At the r²SCAN level, Ca3ReN3 (Cmcm) shows a spin polarization of the current (negative for minority spin) of 0.00 %, an ω_p,min over all directions of 1.56 eV, a largest plasma energy ħω_p along any direction of 1.65 eV, a ρλ figure of merit of 47.2 10⁻¹⁶ Ω m², a resistivity–mean free path product along the most favorable axis of 39.1 10⁻¹⁶ Ω m² and a highest ρλ among the transport axes of 54.6 10⁻¹⁶ Ω m².
According to r²SCAN+rVV10, PbBi3Sb6 (R3m) has a spin polarization of the current (negative for minority spin) of 0.00 %, a r.m.s. velocity on the Fermi surface of 6.64 10⁵ m/s, an ω_p,min over all directions of 2.79 eV, a ρλ figure of merit of 31.3 10⁻¹⁶ Ω m², a resistivity–mean free path product along the most favorable axis of 27.5 10⁻¹⁶ Ω m² and a highest ρλ among the transport axes of 43.3 10⁻¹⁶ Ω m².
According to r²SCAN, Y5Pd2Bi (I4/mcm) has a spin polarization of the current (negative for minority spin) of 0.00 %, an ω_p,min over all directions of 1.82 eV, a largest plasma energy ħω_p along any direction of 1.92 eV, a ρλ figure of merit of 34.6 10⁻¹⁶ Ω m², a resistivity–mean free path product along the most favorable axis of 32.4 10⁻¹⁶ Ω m² and a highest ρλ among the transport axes of 35.9 10⁻¹⁶ Ω m².
According to r²SCAN, Zn4Si (R-3m) has a spin polarization of the current (negative for minority spin) of 0.00 %, an ω_p,min over all directions of 8.98 eV, a largest plasma energy ħω_p along any direction of 10.15 eV, a ρλ figure of merit of 8.0 10⁻¹⁶ Ω m², a resistivity–mean free path product along the most favorable axis of 7.6 10⁻¹⁶ Ω m² and a highest ρλ among the transport axes of 8.2 10⁻¹⁶ Ω m².
According to r²SCAN, Ge3Te4 (R-3m) has a spin polarization of the current (negative for minority spin) of 0.00 %, an ω_p,min over all directions of 3.90 eV, a largest plasma energy ħω_p along any direction of 4.73 eV, a ρλ figure of merit of 16.3 10⁻¹⁶ Ω m², a resistivity–mean free path product along the most favorable axis of 15.1 10⁻¹⁶ Ω m² and a highest ρλ among the transport axes of 19.7 10⁻¹⁶ Ω m².
According to r²SCAN, KSr3Ti2Ta2O12 (P-4m2) has a spin polarization of the current (negative for minority spin) of 0.00 %, an ω_p,min over all directions of 2.57 eV, a largest plasma energy ħω_p along any direction of 2.61 eV, a ρλ figure of merit of 29.8 10⁻¹⁶ Ω m², a resistivity–mean free path product along the most favorable axis of 29.8 10⁻¹⁶ Ω m² and a highest ρλ among the transport axes of 29.8 10⁻¹⁶ Ω m².
According to r²SCAN, WGe2 (I4/mmm) has a spin polarization of the current (negative for minority spin) of 0.00 %, an ω_p,min over all directions of 2.64 eV, a largest plasma energy ħω_p along any direction of 3.39 eV, a ρλ figure of merit of 35.9 10⁻¹⁶ Ω m², a resistivity–mean free path product along the most favorable axis of 28.5 10⁻¹⁶ Ω m² and a highest ρλ among the transport axes of 41.3 10⁻¹⁶ Ω m².
At the r²SCAN level, In3SiS4 (I-43m) shows a spin polarization of the current (negative for minority spin) of 0.00 %, an ω_p,min over all directions of 2.55 eV, a largest plasma energy ħω_p along any direction of 2.55 eV, a ρλ figure of merit of 31.3 10⁻¹⁶ Ω m², a resistivity–mean free path product along the most favorable axis of 31.3 10⁻¹⁶ Ω m² and a highest ρλ among the transport axes of 31.3 10⁻¹⁶ Ω m².
At the r²SCAN+rVV10 level, SbO2 (antimony(III,V) oxide) (R32) shows a spin polarization of the current (negative for minority spin) of 0.00 %, a r.m.s. velocity on the Fermi surface of 4.37 10⁵ m/s, an ω_p,min over all directions of 1.98 eV, a ρλ figure of merit of 56.5 10⁻¹⁶ Ω m², a resistivity–mean free path product along the most favorable axis of 54.5 10⁻¹⁶ Ω m² and a highest ρλ among the transport axes of 61.1 10⁻¹⁶ Ω m².
According to r²SCAN+rVV10, NiAs-type platinum monobismuthide (P63/mmc) has a spin polarization of the current (negative for minority spin) of 0.00 %, a r.m.s. velocity on the Fermi surface of 10.29 10⁵ m/s, an ω_p,min over all directions of 6.61 eV, a ρλ figure of merit of 9.8 10⁻¹⁶ Ω m², a resistivity–mean free path product along the most favorable axis of 8.9 10⁻¹⁶ Ω m² and a highest ρλ among the transport axes of 12.3 10⁻¹⁶ Ω m².
According to r²SCAN, PtAl4 (C2/m) has a spin polarization of the current (negative for minority spin) of 0.00 %, an ω_p,min over all directions of 1.93 eV, a largest plasma energy ħω_p along any direction of 2.45 eV, a ρλ figure of merit of 65.7 10⁻¹⁶ Ω m², a resistivity–mean free path product along the most favorable axis of 54.7 10⁻¹⁶ Ω m² and a highest ρλ among the transport axes of 88.6 10⁻¹⁶ Ω m².
At the r²SCAN level, MgCu2Ga (P63/mmc) shows a spin polarization of the current (negative for minority spin) of 0.00 %, an ω_p,min over all directions of 5.55 eV, a largest plasma energy ħω_p along any direction of 7.80 eV, a ρλ figure of merit of 10.7 10⁻¹⁶ Ω m², a resistivity–mean free path product along the most favorable axis of 9.2 10⁻¹⁶ Ω m² and a highest ρλ among the transport axes of 16.1 10⁻¹⁶ Ω m².
At the r²SCAN level, C15 PrNi2 shows a spin polarization of the current (negative for minority spin) of 0.00 %, an ω_p,min over all directions of 3.43 eV, a largest plasma energy ħω_p along any direction of 3.43 eV, a ρλ figure of merit of 18.7 10⁻¹⁶ Ω m², a resistivity–mean free path product along the most favorable axis of 18.7 10⁻¹⁶ Ω m² and a highest ρλ among the transport axes of 18.7 10⁻¹⁶ Ω m².
According to r²SCAN, TaS2 (tantalum(IV) sulfide) (R3m) has a spin polarization of the current (negative for minority spin) of 0.00 %, an ω_p,min over all directions of 0.63 eV, a largest plasma energy ħω_p along any direction of 4.66 eV, a ρλ figure of merit of 16.1 10⁻¹⁶ Ω m², a resistivity–mean free path product along the most favorable axis of 10.8 10⁻¹⁶ Ω m² and a highest ρλ among the transport axes of 514.2 10⁻¹⁶ Ω m².
At the r²SCAN level, Pt2Si (diplatinum silicide) (P63/mmc) shows a spin polarization of the current (negative for minority spin) of 0.00 %, an ω_p,min over all directions of 4.72 eV, a largest plasma energy ħω_p along any direction of 5.45 eV, a ρλ figure of merit of 13.4 10⁻¹⁶ Ω m², a resistivity–mean free path product along the most favorable axis of 13.3 10⁻¹⁶ Ω m² and a highest ρλ among the transport axes of 13.5 10⁻¹⁶ Ω m².
According to r²SCAN, Mg2Os4Si5 (Ibam) has a spin polarization of the current (negative for minority spin) of 0.00 %, an ω_p,min over all directions of 0.38 eV, a largest plasma energy ħω_p along any direction of 0.63 eV, a ρλ figure of merit of 282.4 10⁻¹⁶ Ω m², a resistivity–mean free path product along the most favorable axis of 216.5 10⁻¹⁶ Ω m² and a highest ρλ among the transport axes of 472.6 10⁻¹⁶ Ω m².
At the r²SCAN level, TaO2 (I41/amd) shows a spin polarization of the current (negative for minority spin) of 0.00 %, an ω_p,min over all directions of 2.31 eV, a largest plasma energy ħω_p along any direction of 6.30 eV, a ρλ figure of merit of 13.6 10⁻¹⁶ Ω m², a resistivity–mean free path product along the most favorable axis of 9.7 10⁻¹⁶ Ω m² and a highest ρλ among the transport axes of 65.4 10⁻¹⁶ Ω m².
According to r²SCAN, Ca4Zn2Te3 (P-3m1) has a spin polarization of the current (negative for minority spin) of 0.00 %, an ω_p,min over all directions of 0.73 eV, a largest plasma energy ħω_p along any direction of 2.68 eV, a ρλ figure of merit of 45.2 10⁻¹⁶ Ω m², a resistivity–mean free path product along the most favorable axis of 32.0 10⁻¹⁶ Ω m² and a highest ρλ among the transport axes of 260.7 10⁻¹⁶ Ω m².
According to r²SCAN+rVV10, monoclinic trinickel tetraselenide has a spin polarization of the current (negative for minority spin) of 38 %, a r.m.s. velocity on the Fermi surface of 4.21 10⁵ m/s, an ω_p,min over all directions of 3.25 eV, a ρλ figure of merit of 20.0 10⁻¹⁶ Ω m², a resistivity–mean free path product along the most favorable axis of 18.3 10⁻¹⁶ Ω m² and a highest ρλ among the transport axes of 21.1 10⁻¹⁶ Ω m².
According to r²SCAN+rVV10, BiPd3Te2 (P63/mmc) has a spin polarization of the current (negative for minority spin) of 0.00 %, a r.m.s. velocity on the Fermi surface of 7.30 10⁵ m/s, an ω_p,min over all directions of 5.02 eV, a ρλ figure of merit of 14.9 10⁻¹⁶ Ω m², a resistivity–mean free path product along the most favorable axis of 14.8 10⁻¹⁶ Ω m² and a highest ρλ among the transport axes of 14.9 10⁻¹⁶ Ω m².
According to r²SCAN, Ti3Ni2Ga (Fd-3m) has a spin polarization of the current (negative for minority spin) of 37 %, an ω_p,min over all directions of 1.71 eV, a largest plasma energy ħω_p along any direction of 1.71 eV, a ρλ figure of merit of 27.2 10⁻¹⁶ Ω m², a resistivity–mean free path product along the most favorable axis of 27.2 10⁻¹⁶ Ω m² and a highest ρλ among the transport axes of 27.2 10⁻¹⁶ Ω m².
At the r²SCAN+rVV10 level, Dy5Se6S (C2/m) shows a spin polarization of the current (negative for minority spin) of 0.00 %, a r.m.s. velocity on the Fermi surface of 6.03 10⁵ m/s, an ω_p,min over all directions of 0.78 eV, a ρλ figure of merit of 69.7 10⁻¹⁶ Ω m², a resistivity–mean free path product along the most favorable axis of 29.8 10⁻¹⁶ Ω m² and a highest ρλ among the transport axes of 455.0 10⁻¹⁶ Ω m².
According to r²SCAN, YScTe2 (Pmma) has a spin polarization of the current (negative for minority spin) of 0.00 %, an ω_p,min over all directions of 2.52 eV, a largest plasma energy ħω_p along any direction of 3.53 eV, a ρλ figure of merit of 22.5 10⁻¹⁶ Ω m², a resistivity–mean free path product along the most favorable axis of 15.0 10⁻¹⁶ Ω m² and a highest ρλ among the transport axes of 31.9 10⁻¹⁶ Ω m².
At the r²SCAN level, OsGe2 (osmium digermanide) (C2/m) shows a spin polarization of the current (negative for minority spin) of 0.00 %, an ω_p,min over all directions of 0.47 eV, a largest plasma energy ħω_p along any direction of 1.06 eV, a ρλ figure of merit of 185.0 10⁻¹⁶ Ω m², a resistivity–mean free path product along the most favorable axis of 106.0 10⁻¹⁶ Ω m² and a highest ρλ among the transport axes of 424.7 10⁻¹⁶ Ω m².
According to r²SCAN, HfZrN2 (R-3m) has a spin polarization of the current (negative for minority spin) of 0.00 %, an ω_p,min over all directions of 2.55 eV, a largest plasma energy ħω_p along any direction of 3.31 eV, a ρλ figure of merit of 28.2 10⁻¹⁶ Ω m², a resistivity–mean free path product along the most favorable axis of 23.9 10⁻¹⁶ Ω m² and a highest ρλ among the transport axes of 43.8 10⁻¹⁶ Ω m².